Calculated properties

monoclinic SrCuMoN₃ (P2₁/c, #14) (no spin) was studied in r²SCAN, where its density ρ equals 5.27 g/cm3 and its atomisation energy per atom equals 4.91 eV atom⁻¹.
monoclinic ZrMoO₅ (P2₁/c, #14) was studied in r²SCAN+rVV10, where its density ρ equals 4.93 g/cm3, its E_hull (compound itself excluded from the hull) equals 95 meV per atom and its atomisation energy per atom equals 6.48 eV atom⁻¹.
Cu3Si3B2 (P-1) was studied in r²SCAN, where its density ρ equals 4.83 g/cm3, its E_hull (compound itself excluded from the hull) equals 127 meV per atom and its atomisation energy per atom equals 4.68 eV atom⁻¹.
Within r²SCAN, rhombohedral La₃YO₆ (R-3, #148) is found to have a density ρ of 5.71 g/cm3, an E_hull (compound itself excluded from the hull) of 3 meV per atom and an atomisation energy per atom of 7.02 eV atom⁻¹.
Within r²SCAN+U, monoclinic Zn₃NiFe₈O₁₆ (C2, #5) is found to have a density ρ of 5.27 g/cm3 and an E_hull (compound itself excluded from the hull) of 30 meV per atom.
CrNi2Ir (P42/mmc) was studied in r²SCAN, where its density ρ equals 12.55 g/cm3, its E_hull (compound itself excluded from the hull) equals 42 meV per atom, its atomisation energy per atom equals 5.06 eV atom⁻¹ and its density of states at the Fermi energy equals 0.84 per eV per atom.
Si3PF (Cmc21) was studied in r²SCAN+rVV10, where its density ρ equals 2.33 g/cm3, its E_hull (compound itself excluded from the hull) equals 96 meV per atom and its atomisation energy per atom equals 4.60 eV atom⁻¹.
Within r²SCAN, rhombohedral SrSi₈ (R-3m, #166) is found to have a density ρ of 2.66 g/cm3, an atomisation energy per atom of 4.45 eV atom⁻¹ and a density of states at the Fermi energy of 0.053 per eV per atom.
Within r²SCAN, monoclinic Ti₂SiN₄ (P2₁/m, #11) is found to have a density ρ of 4.06 g/cm3, an E_hull (compound itself excluded from the hull) of 114 meV per atom and an atomisation energy per atom of 6.19 eV atom⁻¹.
Within r²SCAN+rVV10, monoclinic LaAlSiS₅ (Cc, #9) is found to have a density ρ of 3.45 g/cm3, an E_hull (compound itself excluded from the hull) of 36 meV per atom and an atomisation energy per atom of 4.99 eV atom⁻¹.
tetragonal Ba₃Os₅O₁₅ (P4/mbm, #127) was studied in r²SCAN, where its density ρ equals 8.93 g/cm3, its E_hull (compound itself excluded from the hull) equals 60 meV per atom, its atomisation energy per atom equals 5.61 eV atom⁻¹ and its density of states at the Fermi energy equals 0.19 per eV per atom.
Within r²SCAN+rVV10, Au5SbS4 (P4/mmm) is found to have a density ρ of 9.70 g/cm3, an E_hull (compound itself excluded from the hull) of 148 meV per atom, an atomisation energy per atom of 3.39 eV atom⁻¹ and a density of states at the Fermi energy of 0.27 per eV per atom.
Within r²SCAN, tetragonal CrFeGe (I4/mmm, #139) is found to have a density ρ of 6.98 g/cm3, an E_hull (compound itself excluded from the hull) of 15 meV per atom, an atomisation energy per atom of 4.04 eV atom⁻¹ and a density of states at the Fermi energy of 0.35 per eV per atom.
Within r²SCAN, tetragonal Ta₅Si₆ (P4/mbm, #127) is found to have a density ρ of 10.71 g/cm3, an atomisation energy per atom of 6.52 eV atom⁻¹ and a density of states at the Fermi energy of 0.282 per eV per atom.
Within r²SCAN+rVV10, monoclinic LaCo₂As₃ (C2/c, #15) is found to have a density ρ of 7.69 g/cm3, an E_hull (compound itself excluded from the hull) of 90 meV per atom, an atomisation energy per atom of 4.57 eV atom⁻¹ and a density of states at the Fermi energy of 0.51 per eV per atom.
Within r²SCAN, Ba23Ca17O40 (P3) (no spin) is found to have a density ρ of 5.02 g/cm3 and an atomisation energy per atom of 5.34 eV atom⁻¹.